Calculated properties

When CaInAlS4 [Cmcm] is calculated with hybrid DFT (HSE06), the theoretical Eg is 2.54 eV. When half-Heusler HfNiSi is calculated with DFT (r2SCAN), the bulk-to-shear modulus ratio is 1.70, the P-wave velocity VP is 5.65 km/s, the speed of sound (transverse waves) is 3.24 km/s, the mean acoustic wave velocity is 3.60 km/s, the T_Debye is 427 K and the minimum lattice thermal conductivity is 1.1 W m⁻¹ K⁻¹. When CsFePO4·6H2O [Imm2] is calculated with r2SCAN+U, the electric field gradient Vzz at Cs is 1.55 ×10²¹ V/m², the (Vxx − Vyy)/Vzz at the Cs site is 0.79, the absolute value of eQV_zz/h at the cesium nucleus is 0.129 MHz, the frequency of the uppermost Cs NQR line is 0.026 MHz, the electric field gradient Vzz at Fe is 20.3 ×10²¹ V/m² and the (Vxx − Vyy)/Vzz at the Fe site is 0.02. We ran r2SCAN+rVV10 on CsPbVSe4 [P21/m] and found that its shortest V–Se bond length is 2.26 angstrom, its shortest Pb–Se bond length is 3.00 angstrom and its shortest Cs–Se bond length is 3.56 angstrom. When Ag2F4Pd [P2_1/c] is calculated with DFT (r2SCAN), the electronic band gap at the r2SCAN level without SOC is 1.31 eV. When Ni4VZn [C2/m] is calculated with DFT (r2SCAN), the absorption cross section per unit volume of a small sphere in water from 400 to 700 nm is 12 μm²/μm³ and the absorption cross section per unit volume of a small sphere in water from 700 to 1350 nm is 3.4 μm²/μm³. When Cu4Ge4LaY2 [Immm] is calculated with DFT (r2SCAN), the ρλ along the worst axis is 42.2 ×10⁻¹⁶ Ω m². When F2OSeY2 [P6_3/m] is calculated with DFT (r2SCAN), the electron density-of-states effective mass is 4.9 mₑ, the effective conduction band density of states (300 K) is 2.8e+20 cm^-3, the energy separation to the next conduction band is 0.00 eV, the effective mass (holes) is 1.2 mₑ, the density of states effective mass of holes is 5.7 mₑ and the effective density of states in the valence band at 300 K is 3.4e+20 cm^-3.